Formula & System & Functional & Remark & Result \\
\hline
a free-standing (101) film of 5 cation layers cut from tetragonal (P42/nmc) HfO2 & indexed on a 3.6 × 3.6 × 5.2 Å cell, with 1 H2O taken up on each face per 45 Å² cell & r2SCAN on r2SCAN+rVV10 geometries & the same calculation in r2SCAN+rVV10 missed its lab check; the bare film is only metastable & reaction energy per H$_2$O taken up by the bare film (negative if exothermic) -1.775 eV \\
a free-standing (101) film of 4 cation layers cut from polar orthorhombic (Pca21) Hf0.5Zr0.5O2 & polar axis c, Hf and Zr in alternate planes, with 3 H2O taken up on each face and 1 × (H⁺ taken off on the positive face and H⁺ added on the negative face) per 37 Å² cell & LDA on r2SCAN+rVV10 geometries & not checked against measurements; the bare film is only metastable & reaction energy ΔE$_{rxn}$ for H$_2$O uptake (per cell, bare-film reference, negative if downhill) -10.863 eV \\